Calculated properties

Ba₃S₄I₂ (space group C2/c) was studied in r²SCAN+rVV10, where its energy spacing of the two uppermost valence bands equals 0.10 eV.

Within r2SCAN meta-GGA, PdInSb (space group F-43m) is found to have a formation energy from the elements of -0.4 eV/atom.

CsTaCl₆ (cesium tantalum chloride) (space group C2/c) was studied in r²SCAN+rVV10, where its effective mass of holes at an angle of 14° to [101] equals 5.2 m_e, its hole effective mass along [010] equals 11 m_e and its effective mass of holes at an angle of 14° to [101̄] equals 12 m_e.

Within r2SCAN meta-GGA, BaSc₂S₄ (barium scandium sulfide) (space group Pnma) is found to have a band gap pressure coefficient of -31.3 meV/GPa, a theoretical V(dE_g/dV) of 2.26 eV, a theoretical direct band gap deformation potential ∂Eg,dir/∂ln V of 2.26 eV and a bulk modulus −V(∂P/∂V) of 72.2 GPa.

Sr2Au3P (space group Pmm2) was studied in r2SCAN meta-GGA, where its principal EFG component Vzz at the P site equals -7.85 ×10²¹ V/m² and its η of the EFG at P equals 0.18.

C18H12CuS12 (space group P-1) was studied in r²SCAN+rVV10, where its formation energy from the elements equals 0.1 eV/atom.

Sr₂BiCrO₆ (strontium bismuth chromium oxide) (space group C2/m) was studied in r²SCAN+U shifted to the HSE06 gap, where its theoretical absorption onset relative to the band gap equals 0.35 eV, its direct-transition absorption onset at α = 10 × 10⁴ cm⁻¹ equals 2.76 eV, its direct contribution to the absorption coefficient at 589 nm equals 0.063 per μm and its ideal solar conversion efficiency of a 0.5 micron thick PV cell without phonon-assisted absorption equals 14.2 %.

CsH₃FPO₄ (space group Pbca) was studied in r²SCAN shifted to the HSE06 gap, where its direct-transition absorption onset at α = 1 × 10⁴ cm⁻¹ equals 8.58 eV, its theoretical absorption onset relative to the band gap equals 1.10 eV, its direct-transition absorption onset at α = 10 × 10⁴ cm⁻¹ equals 9.26 eV, its direct contribution to the absorption coefficient at 589 nm equals 0.00 per μm and its ideal solar conversion efficiency of a 0.5 micron thick PV cell without phonon-assisted absorption equals 0.0 %.

Within r²SCAN+rVV10, Cu2TeBr6 (space group R-3) is found to have an elastic constant C15 of 1.9 GPa.

La₂ScAlO (lanthanum scandium aluminum oxide) (space group P4/mmm) was studied in r2SCAN meta-GGA, where its ε′(633 nm) equals 1.6 and its imaginary part of the dielectric function at 633 nm equals 19.

Within r2SCAN meta-GGA, the Lu-Ni-Al compound LuNiAl₄ (space group Cmcm) (remark: metallic, and in good metals electrons carry most of the heat) is found to have a K/G of 1.57, a longitudinal speed of sound of 5.82 km s⁻¹, a transverse speed of sound of 3.41 km s⁻¹, a Debye velocity of 3.78 km s⁻¹, a Debye temperature (ΘD) of 442 K and a κ_min of 1.1 W/mK.

Within r²SCAN+U, NiP₂TeO₈ (space group P1̄) is found to have a ΔE to next VB (same spin) of 0.06 eV.

Within r²SCAN+rVV10, Y₆Sn₂BiTe₃ (yttrium tin bismuth telluride) (space group C2/m) is found to have a bulk modulus of 60 GPa.

Within r2SCAN meta-GGA, CuPt-ordered GaAs₀.₅P₀.₅ is found to have a number of 4s electrons per gallium atom in filled states of 1.0, a centre of gravity of the occupied Ga 4s states with respect to the top of the valence band of -7.19 eV, a number of 4p electrons per gallium atom in filled states of 1.9, a number of 4s electrons per arsenic atom in filled states of 1.4, a centre of gravity of the occupied As 4s states with respect to the top of the valence band of -10.98 eV and a number of 4p electrons per arsenic atom in filled states of 3.6.

CoPd2Sn4 (space group R-3m) was studied in r2SCAN meta-GGA, where its formation energy from the elements equals -0.2 eV/atom.

Within r²SCAN+rVV10 shifted to the HSE06 gap, Ba₂Mg₂Sb₃ (barium magnesium antimonide) (space group C2/m) is found to have a theoretical absorption onset relative to the band gap of 0.22 eV, a direct-transition absorption onset at α = 10 × 10⁴ cm⁻¹ of 1.74 eV, a direct contribution to the absorption coefficient at 589 nm of 9.6 per μm and an ideal solar conversion efficiency of a 0.5 micron thick PV cell without phonon-assisted absorption of 19.1 %.

Within r2SCAN meta-GGA, the Mg-Pd-Ag compound Mg₂Pd₃Ag (space group Cmmm) is found to have a colour parameter L* of 81, a color coordinate a* of 2, a yellowness (b*) of 3 and a CIELAB chroma C* of 4.

Within r²SCAN+U, CoMn₂P₃O₁₂ (space group P1̄) is found to have an elastic constant C45 of -0.7 GPa, an elastic constant C46 of 13.1 GPa and an elastic constant C56 of 2.7 GPa.

Within r²SCAN+rVV10, RbCdP (rubidium cadmium phosphide) (space group P6₃/mmc) is found to have a first-neighbor distance r(Cd–P) of 2.54 angstrom and a first-neighbor distance r(Rb–Cd) of 3.66 angstrom.

MnV₃Sb₂P₆O₂₄ (space group P1) was studied in r²SCAN+U, where its K/G equals 2.01, its longitudinal speed of sound equals 5.08 km s⁻¹, its transverse speed of sound equals 2.78 km s⁻¹, its Debye velocity equals 3.10 km s⁻¹, its Debye temperature (ΘD) equals 390 K and its κ_min equals 1.1 W/mK.

Within r2SCAN meta-GGA, BiInIrO6 (space group P-31c) is found to have a number of 5p electrons per indium atom in filled states of 0.7, a centre of gravity of the occupied In 5p states with respect to the Fermi energy of -4.24 eV, a number of 5d electrons per iridium atom in filled states of 6.1, a centre of gravity of the occupied Ir 5d states with respect to the Fermi energy of -5.06 eV, a number of 2p electrons per oxygen atom in filled states of 4.9 and a centre of gravity of the occupied O 2p states with respect to the Fermi energy of -3.41 eV.

Within r2SCAN meta-GGA, the Sc-Rh-Al compound ScRh₂Al (space group Fm3̄m) is found to have an interband imaginary permittivity ε″ at 0.5 eV of 64, an interband imaginary permittivity ε″ at 0.75 eV of 59, an interband imaginary permittivity ε″ at 1 eV of 44, an interband imaginary permittivity ε″ at 1.25 eV of 32, an interband imaginary permittivity ε″ at 1.5 eV of 27 and an interband imaginary permittivity ε″ at 2 eV of 16.

Within r2SCAN meta-GGA, the Mo-Pd-Pt compound Mo₂Pd₄Pt₃ (space group P1̄) is found to have an atomic volume of 15 Å³/atom.

BaSr₂PtO₆ (barium strontium platinum oxide) (space group P2₁/c) was studied in r2SCAN meta-GGA, where its absolute value of the nuclear quadrupole coupling constant of strontium equals 44.3 MHz and its highest nuclear quadrupole resonance frequency of strontium equals 6.76 MHz.

Within r2SCAN meta-GGA, the Ca-Rh-Zn compound Ca₄RhZn (space group C2/c) is found to have a mean atoms-in-molecules (AIM) basin volume for Ca of 19.2 Å3, a mean atoms-in-molecules (AIM) basin volume for Rh of 41.5 Å3 and a mean atoms-in-molecules (AIM) basin volume for Zn of 56.5 Å3.

Within r²SCAN+rVV10, Ta₂Te₂Se (space group C2/m) is found to have an ε′(633 nm) of 12 and an imaginary part of the dielectric function at 633 nm of 9.3.

Within r²SCAN+rVV10, CaHI₂ (space group C2/m) is found to have an in-plane me* of 0.71 m_e, an electron DOS mass mde of 2.4 m_e, an effective conduction band density of states (300 K) of 9.5e+19 per cm³, an energy separation to the next conduction band of 0.02 eV, a mh* of 1.9 m_e and a mh* (∥ layers) of 2.4 m_e.

KAgCl₄ (potassium silver chloride) (space group C2/c) was studied in r²SCAN+rVV10, where its formation energy from the elements equals -1.1 eV/atom.

the Ti-Ta-Mo compound TiTa₃Mo₂ (space group P4/mmm) was studied in r2SCAN meta-GGA, where its volume-normalised absorption cross-section of a small spherical particle in water over 400–700 nm equals 13 μm²/μm³ and its volume-normalised absorption cross-section of a small spherical particle in water over 700–1350 nm equals 4.7 μm²/μm³.

SrBiO₄B (space group P2₁/c) was studied in r2SCAN meta-GGA, where its energy spacing of the two uppermost valence bands equals 0.00 eV.

Within r2SCAN meta-GGA, YbZn₂P₂O₈ (space group P1̄) is found to have a bandgap calculated with spin–orbit coupling (SOC) of 0.00 eV.

Within r2SCAN meta-GGA, the Ag-Zn-Ga compound AgZn₆Ga₁₂ (space group R3̄) is found to have a mean atoms-in-molecules (AIM) charge on Ag of -0.31 e, a mean atoms-in-molecules (AIM) charge on Zn of 0.05 e and a mean atoms-in-molecules (AIM) charge on Ga of 0.00 e.